Compound, Symmetry, Theory, Density of states within about 0.2 eV of the Fermi energy [states/eV per atom]
Hf₄CuAl, P4/mmm, LDA, 0.806